Simulation summary

| crystal | space group | system | theory | average volume per atom [A^3/atom] |
|---|---|---|---|---|
| ZnPdNi3Co3 | #99 | -1.5% biaxial strain parallel to (110) | CHGNet 0.3.0 (machine-learned potential) | 11.8 |